[hybrid DFT (HSE06)] Li₃PTe₄ (P-43m): calculated bandgap = 1.8 eV
[r2SCAN+D3(BJ)] Ba₃MoO₆ (C2/m), (010)-plane biaxial strain: +1%: strain energy per atom = 1.713 meV/atom, mean in-plane stress (negative in compression) = 1.617 GPa